First-principles data

## pristine copper (111) substrate, O atom (bonded to 3 Cu of the surface) of reacted N2O (split into N2 (on Cu) and O (on Cu)), surface concentration Γ = 1.14 nm⁻²
RPBE ΔSCF on r²SCAN+rVV10 geometries results
remark: not checked against measurements; other products may be lower
O 1s CLS vs. N-bonded O in gas-phase N₂O (WF of the adsorbate-free surface added): -8.19 eV

## Ni(CH₂CHCH) on Al/Ni-terminated NiAl(110)
rev-vdW-DF2 results
remark: this method missed its lab check
formation energy referenced to solid Ni and gas-phase CH₄ and H₂: 3.85 eV

## ferroelectric orthorhombic HfO₂, interstitial silicon
DD-RSH-CAM results
remark: a lower state may be missing; the guest may have taken a host atom's site; this method missed its lab check
(2-/4-) level relative to the valence band maximum: 5.86 eV
(2-/4-) level's depth below the conduction band minimum: 1.24 eV

## gas-phase reaction cyclo[CH(SiH3)CHCHCHCH] → CpH + SiH2
rev-vdW-DF2//PBE0-D3(BJ) results
remark: not checked against measurements
enthalpy change for the reaction at 298 K: 240.2 kJ mol⁻¹

## Cl on O's site in amorphous In-Ga-Zn oxide (In:Ga:Zn = 1:4:1), charge -1, as a chloride ion, with two electrons trapped near it, with Cl bonded to Ga at 2.44 Å, Ga at 2.46 Å, Ga at 2.55 Å
r²SCAN results
remark: a learned potential made the glass; in a larger cell the conduction band may take its electrons
highest defect-mode frequency in the harmonic, fixed-host approximation: 261 1/cm
net atomic charge of that Cl from Bader analysis: -0.68 e

## a-GaZnO (Ga:Zn = 5:1), Zn atom (bonded to 4 O; 3.56 Å from the defect) at an O vacancy holding two H (charge +2; as one H on metal and a hydroxyl; the missing O was bonded to 3 Ga; nearest metals Ga at 1.8 Å, Ga at 1.9 Å, Ga at 2.2 Å, Ga at 3.4 Å and Ga at 3.7 Å)
r²SCAN results
remark: such values missed their lab check; a learned potential made the glass
⁶⁷Zn C_Q: 32.1 MHz
asymmetry parameter η of the electric field gradient tensor: 0.33

## bare Mo(110), H2 adsorbed on a full inhibitor layer of hexanethiol (bound by HexSH → C6H13* + S* + ½ H2; 2.6 per nm²), 1.54 nm² cell
transition-state theory on rev-vdW-DF2//r²SCAN+rVV10 results
remark: r2SCAN+rVV10 missed its lab check on layers' densities and losses
molecular desorption activation energy from the local Arrhenius slope at 250 °C: 0.00 eV
lg(k_des/s⁻¹), molecular desorption, T = 150 °C: 12.3
lg(k_des/s⁻¹), molecular desorption, T = 250 °C: 12.3
lg(k_des/s⁻¹), molecular desorption, T = 350 °C: 12.3
lg(k_des/s⁻¹), molecular desorption, T = 450 °C: 12.3

## AlN(0001) with 75% of the surface Al atoms bearing NH₂ and 25% bearing NH₃, reaction N-H* + Hf(NEtMe)4 → N-Hf(NEtMe)3* + HNEtMe (Hf(NEtMe)4 = tetrakis(ethylmethylamido)hafnium), A = 1.00 nm² per cell
HSE06-D3(BJ)//r²SCAN+rVV10 results
remark: not checked against measurements; the polar slab has an unscreened field
ΔE, separated reactants → adsorbed products: -0.15 eV
ΔEr for non-interacting reactants going to non-interacting products: 0.18 eV
E(separated products) − E(separated reactants), with the surface annealed: -1.51 eV
energy cost of desorbing the volatile by-product: 0.33 eV

## BHCl(ads) → BCl(ads) + H(ads) on the Ni(111) surface
RPBE//rev-vdW-DF2 results
remark: not checked against measurements
reaction energy at infinite separation of the adsorbed species: -0.37 eV

## bare monoclinic-phase ZrO₂ (1̄11) substrate, O atom (bonded to C, and to Zr of the surface; accepting an H bond from O) of intact adsorbed hexafluoroacetylacetone (enol), surface concentration Γ = 0.75 nm⁻²
PBEsol ΔSCF on r²SCAN+rVV10 geometries results
remark: not checked against measurements; at best metastable, as a reacted form is lower
core-level O 1s binding-energy shift (relative to O bonded to C in gaseous Hhfac): -2.38 eV

## 3C-SiC (F-43m) with Al on 3.7% of the C sites (1.8×10²¹ cm⁻³), periodic array of neutral dopants, at the undoped r2SCAN lattice, no spin-orbit coupling
r²SCAN results
remark: not checked against measurements
doping-induced conduction band edge shift (aligned at the host cores): 0.054 eV
unfolded spectral weight of the conduction band minimum: 93 %
Al-projected weight of the conduction-band edge: 4.4 %
minority-minus-majority spin splitting of the conduction band minimum (CBM): 0.030 eV

## dissociative attachment (e + Ir(OAc) → OAc⁻ + Ir, gas phase)
ωB97M-V//ωB97X-D3(BJ) results
remark: not checked against measurements; a ground state's spin is unsure
thermodynamic threshold (T = 0 K): 0.04 eV

## AlH3(N(CH3)3) adsorbed on Rh(111) precovered with 6.0 Cl per nm², in-plane cell area 1.01 nm²
rev-vdW-DF2 results
remark: this method missed its lab check on clean surfaces; an adsorbed state may be short-lived; it may split as it lands
chemisorption or physisorption energy (negative if bound): -3.50 eV
shift in adsorption energy vs. the clean surface (positive if weaker): 0.52 eV

## an O vacancy with added F near the interface of amorphous HfO2 on amorphous In2O3, 2.4 Å into the amorphous In2O3 from interface 1
r²SCAN results
remark: one site in one model; a lower structure may be missing; not checked against measurements
reaction energy of passivation with F₂ as the atomic reservoir, EF at midgap of amorphous In₂O₃ (negative if exothermic): -3.28 eV
passivation energy relative to HF less 1/2 H₂, EF at midgap of amorphous In₂O₃ (negative if exothermic): -0.46 eV

## amorphous mixed oxide of indium, gallium and zinc in the atomic proportions 1:2:1, O atom (neighbours Ga at 1.83 Å (which has 4 O), Ga at 1.86 Å (5 O), In at 2.13 Å (5 O)), non-defective cell, melt-quench realization 3, spectrum broadened by 1 eV, photon energies calibrated using the experimental ZnO peak
LAK with a full core hole on r²SCAN geometries results
remark: not checked against measurements; a learned potential made the glass
O K-edge absorption intensity at the top of peak 1 of 2 (as a cross section): 1.11 Mb
σ_abs at O K-edge peak 2 of 2: 1.02 Mb

## 0.25 ML O(fcc)/Ir(111)-(2×2), C atom (in C10H10Co2O4; bonded to O and 2 Co, and to Ir of the surface) of reacted dicobalt hexacarbonyl tert-butylacetylene (split into C10H10Co2O4 (on Ir), CO (on Ir and O) and CO2 (with O from the slab, with no bond to the surface)), surface concentration Γ = 0.98 nm⁻²
r²SCAN+rVV10 results
remark: other products may be lower
carbon–oxygen bond length: 1.18 Å
smallest bonded C–Co distance: 1.94 Å
d_max(C–Co): 2.00 Å
C–Ir bond length to the surface: 2.11 Å
height h above the top non-H atom of the adsorbate-free slab: 1.0 Å